Computed values

Within r2SCAN meta-GGA, Ba7Pt(BO3)6 (R-3) is found to have a DOS effective mass m_d* of the conduction band of 32 m_0, a N_C (300 K) of 4.5e+21 cm^-3, an energy separation to the next conduction band of 0.00 eV, a m_h of 15 m_0, a m_h* (DOS) of 19 m_0 and a valence-band effective DOS at 300 K of 2e+21 cm^-3.
Within r2SCAN meta-GGA, ReP4 (Pbca) is found to have a DOS effective mass m_d* of the conduction band of 3.3 m_0, a N_C (300 K) of 1.5e+20 cm^-3, an energy separation to the next conduction band of 0.00 eV, a m_h of 0.73 m_0, a m_h* (DOS) of 1.6 m_0 and a valence-band effective DOS at 300 K of 4.9e+19 cm^-3.
Within r2SCAN+rVV10, Tl2Cr2TeSe6 (C2/m) is found to have a DOS effective mass m_d* of the conduction band of 0.57 m_0, a N_C (300 K) of 1.1e+19 cm^-3, a gap to the next-higher conduction band in the same spin channel of 0.02 eV, a separation between the spin-up and spin-down conduction band minima of 0.30 eV, a m_h of 0.45 m_0 and a m_h* (DOS) of 0.45 m_0.
Within r2SCAN meta-GGA, Tl2AgF7 (Cmmm) is found to have a DOS effective mass m_d* of the conduction band of 0.39 m_0, a N_C (300 K) of 6e+18 cm^-3, an energy separation to the next conduction band of 2.97 eV, a m_h of 42 m_0, a m_h* (DOS) of 28 m_0 and a valence-band effective DOS at 300 K of 3.7e+21 cm^-3.
Ba3In2Se6 (C2/c) was studied in r2SCAN+rVV10, where its DOS effective mass m_d* of the conduction band equals 0.26 m_0, its N_C (300 K) equals 3.4e+18 cm^-3, its energy separation to the next conduction band equals 0.13 eV, its m_h equals 1.9 m_0, its m_h* (DOS) equals 2.3 m_0 and its valence-band effective DOS at 300 K equals 8.8e+19 cm^-3.
SeS (C2) was studied in r2SCAN+rVV10, where its DOS effective mass m_d* of the conduction band equals 1.3 m_0, its N_C (300 K) equals 3.5e+19 cm^-3, its energy separation to the next conduction band equals 0.36 eV, its m_h equals 0.92 m_0, its m_h* (DOS) equals 1.5 m_0 and its valence-band effective DOS at 300 K equals 4.8e+19 cm^-3.
GaSe2 (P1) was studied in r2SCAN+rVV10, where its DOS effective mass m_d* of the conduction band equals 0.94 m_0, its N_C (300 K) equals 2.3e+19 cm^-3, its energy separation to the next conduction band equals 0.68 eV, its m_h equals 1.4 m_0, its m_h* (DOS) equals 1.8 m_0 and its valence-band effective DOS at 300 K equals 6.3e+19 cm^-3.
Na3Ti2VO6 (P-1) was studied in r2SCAN+U, where its DOS effective mass m_d* of the conduction band equals 15 m_0, its N_C (300 K) equals 1.5e+21 cm^-3, its gap to the next-higher conduction band in the same spin channel equals 0.00 eV, its m_h* (DOS) equals 18 m_0, its valence-band effective DOS at 300 K equals 1.9e+21 cm^-3 and its splitting between the top valence band and the next same-spin band equals 0.14 eV.
Within r2SCAN+U, Sr4NiTaO8 (Cmmm) is found to have a DOS effective mass m_d* of the conduction band of 1.5 m_0, a N_C (300 K) of 4.7e+19 cm^-3, a gap to the next-higher conduction band in the same spin channel of 3.40 eV, a separation between the spin-up and spin-down conduction band minima of 1.92 eV, a m_h of 0.73 m_0 and a m_h* (DOS) of 2.0 m_0.
Within r2SCAN+rVV10, C9H6N2O2S (P-1) is found to have a DOS effective mass m_d* of the conduction band of 5.7 m_0, a N_C (300 K) of 3.4e+20 cm^-3, an energy separation to the next conduction band of 0.22 eV, a m_h of 5.3 m_0, a m_h* (DOS) of 6.0 m_0 and a valence-band effective DOS at 300 K of 3.7e+20 cm^-3.
FeSi4P4 (P1) was studied in r2SCAN meta-GGA, where its DOS effective mass m_d* of the conduction band equals 1.5 m_0, its N_C (300 K) equals 4.8e+19 cm^-3, its energy separation to the next conduction band equals 0.25 eV, its m_h equals 2.1 m_0, its m_h* (DOS) equals 3.3 m_0 and its valence-band effective DOS at 300 K equals 1.5e+20 cm^-3.
Within r2SCAN meta-GGA, NaAg2AcF8 (I422) is found to have a DOS effective mass m_d* of the conduction band of 23 m_0, a N_C (300 K) of 2.8e+21 cm^-3, a gap to the next-higher conduction band in the same spin channel of 0.00 eV, a m_h of 29 m_0, a m_h* (DOS) of 19 m_0 and a valence-band effective DOS at 300 K of 2e+21 cm^-3.